DFT results

formula, system, method, remark, highest occupied level of the slab's upper half (relative to vacuum) [eV], lowest unoccupied level of the slab's upper half (relative to vacuum) [eV]
"F-modified α-quartz SiO2(0001) with F in place of 0.7 OH per nm², on a surface of 9.7 geminal silanols per nm²", "periodic surface cell, 1.44 nm² in area", HSE06//r2SCAN+rVV10, -, -9.12, -1.65
initially clean m-HfO2(001) after O → 2 Cl exchange at 5.7 O/nm² (rearranged structure), "periodic surface cell, 1.05 nm² in area", HSE06//r2SCAN+rVV10, "a rebuilt layer, which a real surface needn't reach", -9.02, -3.39
"(0001)-oriented β-phase Si3N4 with surface densities of 6.0 F/nm² and 6.0 NH/nm², onto which 5.3 HF/nm² have then adsorbed", "periodic surface cell, 1.50 nm² in area", r2SCAN+rVV10, "a rebuilt layer, which a real surface needn't reach", -6.07, -0.94